Calculated properties

Crystal & Symmetry & Case & Method & Remark & Activation energy for Ir-vacancy-mediated diffusion at equilibrium under Ir-rich conditions, referenced to the most stable site [eV] & Activation energy for Ir-vacancy-mediated diffusion at equilibrium under O-rich conditions, referenced to the most stable site [eV] \\
\hline
IrO$_{2}$ (iridium(IV) oxide) & #136 & Co in solid solution, rich limits from the elemental reference phases or the onset of spontaneous vacancy formation, neglecting secondary compound phases & DFT-r2SCAN & this method missed its lab check; this route is in doubt & 8.17 & 5.31 \\